First-principles data

A surface O atom (bonded to 3 Hf, and to Ru of the adsorbate; 1.4 Å below the adsorbate-free surface's top heavy atom; one of 2 alike) beside the adsorbed product of the step O-H* + Ru(EtCp)2 → O-Ru(EtCp)* + EtCpH on (-111)-oriented monoclinic HfO2 after surface hydroxylation (2.3 × 10¹⁴ terminal and 2.3 × 10¹⁴ bridging OH groups/cm²) (surface coverage 0.76 nm⁻²) was studied in r2SCAN ΔSCF on r2SCAN+rVV10 geometries (remark: its lab check passed, but had no case like this; the product may have lower forms), where its O 1s BE (vs. E_vac of the adsorbate-free surface, one-point calibration to experiment) equals 535.11 eV, its XPS chemical shift of O 1s from the substrate component equals -0.10 eV, its O 1s CLS in the initial-state approximation, relative to the substrate peak equals 0.12 eV and its screening component of the substrate-referenced oxygen 1s binding-energy shift equals -0.22 eV.
Within r2SCAN+rVV10, the etch step (*O)3SiF + H2(g) → (*O)2SiHF + *OH (H2 breaking the Si-O back bond) on OH-terminated SiO2(101) (α-cristobalite, single silanols, 4.9 OH nm⁻²) (1.63 nm² slab model) (remark: not checked against measurements) is found to have an adsorption energy of the pre-reaction complex (negative if exothermic) of -0.07 eV, a ΔE (separated reactants → product) of 1.42 eV and a reaction energy E_rxn of product formation at the best site located, referenced to infinitely separated reactants of 0.99 eV.
Within LC-ωPBE-D3(BJ)/SMD//B3LYP-D4, Si–C scission (cluster: Si(OSiH3)2(OH)-CH3, model for: low-k SiCOH, etchant: aq. F⁻) (3 additional explicit H₂O, etchant at 1 mol L⁻¹, associative reaction path) (remark: this method missed its lab check) is found to have a Gibbs free energy of activation ΔG‡ at 25 °C for the greatest climb from the reactants or any previously reached minimum of 184.7 kJ mol⁻¹ and a log10 of the per-bond transition state theory rate in s⁻¹ at 25 °C in 1 M etchant of -19.6.
Within transition-state theory on r2SCAN+rVV10, the reaction Ru(tmm)(CO)3 → C7H5O3Ru* + H* (by C-H scission; Ru(tmm)(CO)3 = tricarbonyl(trimethylenemethane)ruthenium) at a full inhibitor layer of 1,2,4-triazole (bound by triazole → C2H3N3*; 3.8 per nm²), less one molecule per cell, on bare Ru(0001) (1.57 nm² cell, gas at 10 Pa) (remark: not checked against measurements; from a constrained structure, not a true saddle; the inhibitors move aside, over an unknown barrier; the top may be a constrained point on the way into the layer; with estimated vibrations) is found to have a lg(k_rev/s⁻¹), T = 250 °C of 2.0 and a log10 of the probability of reaction per gas-surface collision at 250 °C of 0.0.
Within rev-vdW-DF2, the reaction CH2C* + O* → CHC* + OH* on Ni(111) is found to have a transition-state C–H bond length for the bond being broken of 1.51 Å, a H-O bond length in the transition state (forming bond) of 1.18 Å, an absolute value of the transition-state imaginary frequency, frozen slab of 1392 1/cm, a net charge on the adsorbate at the saddle point (Bader partitioning) of -1.14 e and a change in forward activation energy on including zero-point energy of -0.19 eV.
Within RPBE//rev-vdW-DF2, the reaction Mo((CH3)3CN)2(N(CH3)2)2(g) + 2 SiHCl3(g) + 3 H2(g) → MoSi2(s) + 2 CH3C(CH2)CH3(g) + 2 CH3NCH2(g) + 6 HCl(g) + 2 NH3(g) (remark: this method missed its lab check, putting depositions too far uphill) is found to have a ΔE_elec of reaction of 3.89 eV, a thermodynamic driving force as ΔG of reaction at 200 °C, each gas at 1 bar of -0.69 eV, a thermodynamic driving force as ΔG of reaction at 300 °C, each gas at 1 bar of -1.61 eV and a thermodynamic driving force as ΔG of reaction at 400 °C, each gas at 1 bar of -2.52 eV.
an unsupported 4-cation-layer Hf0.5Zr0.5O2 (110) slab cleaved from the tetragonal P42/nmc phase (3.6 x 3.6 x 5.2 Å reference cell for hkl, interleaved Hf and Zr planes, top and bottom surfaces each with 2 H2O adsorbed per 26 Å² cell) was studied in r2SCAN+rVV10 (remark: not checked against measurements), where its average M–OH bond length for surface OH coordinated to 2 cations equals 2.22 Å and its mean QTAIM charge of surface OH with 2 nearest-neighbour cations equals -0.68 e.
Within r²SCAN, interstitial H in amorphous In-Ga-Zn oxide (In:Ga:Zn = 2:3:1) (174-atom sample no. 2, Fermi level at the conduction band minimum, against ½H2) (remark: a learned potential made the glass; the activation energy is too high, to judge by measurements) is found to have a ΔEf(min) + ΔEm(long-range) for charge state +1 of 0.03 eV.
A Ga atom (neighbours O at 1.82, 1.82, 1.89 and 1.92 Å; nearest metal Ga at 2.87 Å; 3.89 Å from the defect) at an O vacancy (charge +1; the missing O was bonded to 3 Ga; nearest metals Ga at 1.9 Å, Ga at 2.0 Å, Ga at 2.2 Å, Ga at 3.1 Å and Ga at 3.3 Å) in a-Ga2O3 was studied in LAK on r2SCAN geometries (remark: a learned potential made the glass; this form is never the stable one in HSE06), where its s contribution to the local spin moment in the PAW sphere equals 0.003 electrons, its p-projected spin density integrated over the atomic PAW sphere equals 0.003 electrons and its d-projected spin population within the atomic PAW sphere equals 0.001 electrons.
Within r2SCAN ΔSCF on r2SCAN+rVV10 geometries, a surface Ti atom (bonded to 5 N, and to I of the adsorbate; level with the adsorbate-free surface's top heavy atom; one of 2 alike) beside intact adsorbed SiH2I2 on bare, unpassivated (100) TiN (surface coverage 0.86 nm⁻²) (remark: its lab check passed, but had no case like this; partly dissociated, with a bond stretched by over 18%) is found to have a XPS chemical shift of Ti 2p3/2 from the substrate component of 0.26 eV, a Ti 2p3/2 CLS in the initial-state approximation, relative to the substrate peak of 0.35 eV and a screening component of the substrate-referenced titanium 2p3/2 binding-energy shift of -0.09 eV.
Within HSE, an O vacancy holding one H (charge 0; as H on metal; the missing O was bonded to 2 In and 1 Zn; nearest metals Zn at 1.8 Å, In at 2.1 Å, In at 2.3 Å, In at 3.4 Å and Zn at 3.4 Å) in amorphous mixed oxide of indium, gallium and zinc in the atomic proportions 2:1:3 (remark: not checked against measurements; a learned potential made the glass; it may ionize in a larger cell) is found to have an energy of charge state q minus the mean energy of states q−1 and q+1 (q is never stable when positive) of 1.27 eV.
Within ωB97X-D3(BJ), gaseous TiCp⁻ (triplet, anion of: (cyclopentadienyl)titanium) (remark: a ground state's spin is unsure) is found to have a Hirshfeld partial charge on titanium of -0.53 e, a net Hirshfeld charge on the C₅H₅ ligand of -0.47 e, a Hirshfeld spin on Ti of 1.92 and a Hirshfeld α − β electron population of the cyclopentadienyl ligand of 0.08.
Within ωB97X-D3(BJ), the initial complex formed between SnCl2 and CH3OH in the gas phase before protolytic cleavage to Sn(CH3O)Cl and HCl (in the singlet electronic state) is found to have a relative entropy at 298 K and 1 bar (vs. separated reactants) of -144.3 J/(mol K) and a sum of Hirshfeld charges on the atoms of the first reactant of -0.19 e.
A surface Ru atom (bonded to 6 Al and 4 Ru, and to 2 C of the adsorbate; 0.2 Å above the adsorbate-free surface's top heavy atom; one of 2 alike) beside intact adsorbed (benzene)(1,3-cyclohexadiene)ruthenium on bare, unpassivated (110) RuAl (surface coverage 1.00 nm⁻²) was studied in RPBE ΔSCF on r2SCAN+rVV10 geometries (remark: its lab check passed, but had no case like this; partly dissociated, with a bond stretched by over 18%; at best metastable, as a reacted form is lower), where its XPS chemical shift of Ru 3d5/2 from the substrate component equals 0.46 eV.
the aqueous cleavage of the Si-O bond of SiF3-OSiF3 (a cluster model of SiO2) by acid hydrolysis with H3O⁺ (3 further explicit waters, etchant at 1 mol/L, associative path) was studied in B3LYP-D4/C-PCM (remark: this method missed its lab check; probably too high, as the hydronium must stay beside the bond), where its Gibbs energy change at 25 °C on going from the structure at the foot of the ωB97M-V barrier to the one at its top equals 56.4 kJ mol⁻¹.
a neutral V atom interacting with a neutral Lu atom in vacuum (lowest-energy state found, zero impact parameter, as a function of c.m. collision energy) was studied in scalar-relativistic r2SCAN (remark: not checked against measurements), where its minimum interatomic separation R_min in a collision at 300 eV equals 0.830 Å, its minimum interatomic separation R_min in a collision at 1000 eV equals 0.616 Å and its minimum interatomic separation R_min in a collision at 3000 eV equals 0.4431 Å.
Within r²SCAN, an In atom (bonded to 5 O; 2.81 Å from the defect) at interstitial H (charge -1; as H on metal; nearest metals In at 1.9 Å, In at 2.0 Å, In at 2.8 Å, In at 2.8 Å and In at 3.3 Å) in a-In2O3 (remark: such values missed their lab check, which had only other elements; a learned potential made the glass; usually not the lowest form at this charge; the sign means little, as η is near 1) is found to have a QCC C_Q for In-115 of 191 MHz and a ηQ of 1.
An O atom (neighbours Zn at 1.90 Å (which has 3 O), Ga at 1.93 Å (4 O), Zn at 1.95 Å (4 O), Zn at 2.21 Å (4 O); 2.63 Å from the defect) at an O vacancy holding one H (charge +1; as H on metal; the missing O was bonded to 1 Ga and 3 Zn; nearest metals Ga at 1.7 Å, Zn at 2.1 Å, Zn at 2.4 Å, Zn at 2.8 Å and Zn at 3.3 Å) in amorphous mixed oxide of indium, gallium and zinc in the atomic proportions 1:3:6 was studied in LAK ΔSCF on r2SCAN geometries (remark: not checked against measurements; a learned potential made the glass; without the cell's charged background, about 0.2 eV higher per unit of positive charge), where its O 1s core-level shift (CLS) from the mean O binding energy in the pristine film equals 0.25 eV.
Within optB86b-vdW on r2SCAN geometries, vacancy-mediated Mn diffusion in tetragonal CuAl2 (copper dialuminide) [I4/mcm] (substituting for Al, as a complex with a vacant Al site) (remark: not checked against measurements) is found to have a solute–vacancy binding enthalpy at 0 K (positive when the pair is bound) of 0.24 eV.
rock salt lutetium monotelluride [Fm-3m] (structure optimized with r2SCAN) was studied in r2SCAN + Boltzmann transport with a constant mean free path (remark: this method missed its lab check; without dispersion, so weakly bound layers or chains may lie too far apart; the lattice has imaginary phonons at 295 K in one or more functionals), where its Hall carrier density at 295 K from the absolute value of the average Hall coefficient equals 2.32 ×10²² cm⁻³ and its Hall mobility at 295 K divided by the mean free path in nm equals 2.34 cm²/(V s).
The reaction AlMe2(OiPr) → AlMe(OiPr)* + Me* (AlMe2(OiPr) = isopropoxodimethylaluminium) at a full inhibitor layer of acetylacetone (enol) (bound by Hacac → C5H7O2* + ½ H2; 2.7 per nm²) on clean copper (111) surface (1.48 nm² supercell, gas pressure 10 Pa) was studied in transition-state theory on r2SCAN+rVV10 (remark: not checked against measurements; from a constrained structure, not a true saddle; the inhibitors move aside, over an unknown barrier; the product can fall back, so it assumes a further step that takes 1 s; the top may be a constrained point on the way into the layer; with estimated vibrations), where its lg(r_net / s⁻¹) per site, competing pathways excluded, T = 150 °C equals -2.1, its lg(r_net / s⁻¹) per site, competing pathways excluded, T = 250 °C equals -0.8 and its lg(r_net / s⁻¹) per site, competing pathways excluded, T = 350 °C equals -2.7.
One He atom in organosilica glass (SiCOH) with Si:CH3 = 3:1 (model composition Si30C10O55H30) (at the migration bottleneck of one glass model, centred 1.97 Å from the nearest atom before gas insertion, tightest contact 2.14 Å from guest He to host H) was studied in PBE0-D3(BJ) on r2SCAN+rVV10 geometries (remark: not checked against measurements; the glass is a bond-switching model; what the saddle joins is unconfirmed; the top is approximate, as no saddle converged), where its permeation barrier (highest point on the lowest-barrier path through the glass, relative to the free gas) equals 0.11 eV and its diffusion barrier (highest point on the lowest-barrier path through the glass, relative to the lowest-energy site) equals 0.16 eV.
Within rev-vdW-DF2, S in place of one Si atom 2.6 Å below the Si-terminated MnP-type RhSi(011) surface (axes b < a < c) (remark: this method missed its lab check on pure metals; reference state: run without spin, though it may be magnetic) is found to have a seg. energy (ref. like site at depth 4.2 Å, negative favors this site) of 0.37 eV.
Within HSE06 on r2SCAN geometries, a Zn atom (bonded to 3 O; to 4 O without the defect; 2.54 Å from the defect) at an O vacancy (charge +2; the missing O was bonded to 1 Ga and 2 Zn; nearest metals Zn at 2.4 Å, Zn at 2.5 Å, Ga at 2.7 Å, In at 2.9 Å and Ga at 3.4 Å) in amorphous mixed oxide of indium, gallium and zinc in the atomic proportions 5:1:3 (remark: such values missed their lab check; a learned potential made the glass) is found to have a C_Q (e²qQ/h) of ⁶⁷Zn of 58.1 MHz.